Simulation summary

H-covered Ge(110), reaction SiH2Cl2(g) + H* → SiH2Cl* + HCl(g) (exchange with a surface group; the two bonds swap partners) at a surface Ge atom, 1.36 nm² cell / HSE06-D3(BJ)//r2SCAN+rVV10 (remark: not checked against measurements) / activation energy from the adsorbed state: 2.12 eV / ETS − E(separated reactants): 1.75 eV / barrier for the back reaction of the adsorbed products: 1.57 eV / overall reaction barrier, maximum energy rise from any state to a subsequent state, including product desorption: 2.12 eV
amorphous InGaZnO4 (cooled at 270 K/ps), O atom (bonded to 1 In, 1 Ga and 2 Zn; 3.92 Å from the defect) at an O vacancy holding one H (charge +1; as H on metal; the missing O was bonded to 2 In, 1 Ga and 1 Zn; nearest metals In at 2.0 Å, Zn at 2.2 Å, In at 2.8 Å, Ga at 3.3 Å and Ga at 3.5 Å) / HSE06 on r2SCAN geometries (remark: such values missed their lab check; a learned potential made the glass; includes a lasting rearrangement of the glass) / ¹⁷O quadrupole coupling C_Q (eQV_zz/h): 4.02 MHz
clean NiSi(010) slab (Miller indices referred to the Pnma cell with b shortest), O atom (bonded to S, and to Si of the surface) of intact adsorbed SOCl2, surface concentration Γ = 0.89 nm⁻² / r2SCAN ΔSCF on r2SCAN+rVV10 geometries (remark: its lab check passed, but had no case like this; the thin slab distorts; the surface is metastable, as it has a lower form; at best metastable, as a reacted form is lower) / binding energy Eb of the oxygen 1s level with respect to the Fermi energy after calibration to one experimental line: 532.21 eV
a free-standing (101) film of 8 cation layers cut from tetragonal (P42/nmc) HfO2, indexed on a 3.6 × 3.6 × 5.2 Å cell, with 4 × (O replaced by 2 F) on each face per 45 Å² cell / PBEsol on r2SCAN+rVV10 geometries (remark: not checked against measurements; it may have no barrier to the lower form; only metastable) / surface energy (mean of both faces, relative to the crystal and free HF and H2O at 0 K): -0.78 J/m^2 / formation energy relative to bulk monoclinic P21/c and gas-phase HF and H2O at 0 K: -1.8 meV per cation / total-energy change per oxygen atom of the bare film replaced by 2 F, with uptake of HF and release of H2O (exothermic if negative): -1.412 eV / absolute electrostatic potential energy difference between the vacuum regions on either side of the slab: 0.14 eV